DFT results

Calculations on an inhibitor layer of 3-hexyne (bound by hexyne → C6H9* + ½ H2) on clean Ru(0001) (lateral cell area: 1.57 nm²) with r2SCAN+rVV10 (remark: this method missed its lab check on layers' densities and losses) yield a saturation coverage (until sites run out or further molecules gain over 2.0 eV less than the first) of 3.2 molecules per nm².